Computed values

- zirconium titanium platinum silicide (Zr3TiPt4Si4) (Pm): r2SCAN length of lattice vector a 6.569 Å, lattice parameter b 3.883 Å, lattice parameter c 7.513 Å
- ordered AlP0.375As0.625 (Cm), neutral aluminum monovacancy (V_Al) (site 5 of 8), 32-atom cell, from the pure elements: PBE+D3(BJ) (remark: doubtful: it includes the strain energy of another functional's geometry) E_form 4.75 eV
- cadmium oxide (Fm-3m): r2SCAN (remark: doubtful) average DOS within approximately ±0.4 eV of the Fermi level 0.033 states/eV per atom
- pyrite-type germanium dioxide, (001) facet, 9.5 Å film: HSE06@PBE calculated direct gap E_g,dir 3.641 eV; vs observed: bulk GeO2 (rutile, P42/mnm): band gap = 4.68 eV
- cotunnite HfO2 (Pnma): HSE06@PBE calculated direct gap E_g,dir 5.176 eV; vs observed: HfO2 (phase not stated): smallest direct gap = 5.9 eV
- Al2InP2As (P3m1): HSE06@PBE calculated E_g 1.40 eV
- Al2Ga3InP2As4 (P1): PBEsol Ga–neighbour distance averaged over the 4 closest atoms 2.432 Å
- yttrium lutetium oxide (YLuO3) (C2/m): AM05 electron band mass 0.47 m₀
- copper silver oxide (CuAgO) (Cmme): PBE atomic volume 15.8 Å^3/atom
- HfGe2SiO8 (Cmmm), neutral oxygen monovacancy (V_O) (next to 2 Ge and 1 Si), 24-atom cell, from the pure elements: SevenNet-l3i5 (machine-learned potential) E_form 3.54 eV
- NbTaP2O10 (P4mm): PW91 formation energy from the elements -2.57 eV atom⁻¹
- niobium tungsten sulfide (NbW3S8) (P-6m2), neutral sulfur monovacancy (V_S) (site 3 of 4), 36-atom cell, from the pure elements: PET-OMAD-S (machine-learned potential) (remark: doubtful: it includes the strain energy of another functional's geometry) E_form 3.45 eV
- Sn2Mg3SiN6 (P31m): PET-OMat-S+D3(BJ) (machine-learned potential) atomic volume 12.8 Å^3/atom
- rubidium zirconium iron arsenide (RbZrFeAs2) (I-4m2), (100) facet, 8.4 Å film: WC electron work function 3.07 eV
- gallium aluminum sulfide (GaAlS3) (Cc), (010) facet, 9.6 Å film: HSE06@PBE electron affinity χ 3.98 eV
- ordered AlP0.4As0.6 (R3m), (11-20) facet, 7.9 Å film: PBEsol electron affinity χ 4.41 eV
- hafnium tantalum niobium carbide (HfTaNbC3) (P3m1): PBE length of lattice vector a 3.208 Å, lattice parameter c 7.841 Å
- Pb4Te3Se (Pm-3m): PBEsol atomic volume 32.0 Å^3/atom
- ordered Mg0.75Zn0.25O (Pmm2), nitrogen replacing oxygen (N_O) (site 4 of 4), 1 in 16: SCAN total spin magnetic moment of the cell 1 Bohr magnetons, largest single-site spin moment (m_max) 0.317 Bohr magnetons
- rhodium cobalt silicide (RhCo3Si4) (R3), gallium replacing silicon (Ga_Si) (next to 6 Co, 1 Rh and 6 Si), 1 in 16: PBE length of lattice vector a 6.377 Å, lattice parameter c 7.913 Å, mean dopant-site bond length (CN = 13) 2.641 Å, relative change in volume per atom 0.846 %
- Sn2SiGeO8 (P1): PBE atomic volume 19.9 Å^3/atom
- bismuth indium bromide (BiInBr6), neutral bismuth monovacancy (V_Bi) in a sheet, under +2.4% of biaxial strain in its plane, 32-atom cell: PBE+D3 total spin magnetic moment of the cell 3 Bohr magnetons, largest single-site spin moment (m_max) 0.504 Bohr magnetons
- palladium (Fm-3m), (001) facet, 7.8 Å film: BLYP electron work function 4.92 eV; vs observed: Pd (Fm-3m): work function = 4.98 eV (average value)
- BiSbSeTe2 (C2/m), 2D slab, 2 layers: BLYP+D3(BJ) electron band mass 0.09 m₀